Computed values

Calculations on NO adsorbed on Ru(0001) precovered with trimethylenemethane at 2.9 per nm² (1.02 nm² cell, tmm: trimethylenemethane) with RPBE//rev-vdW-DF2 (remark: the same calculation in rev-vdW-DF2 missed its lab check on clean surfaces) yield an energy of adsorption (negative = exothermic) of -1.79 eV and a weakening of adsorption relative to the clean surface (positive if weaker) of 0.39 eV.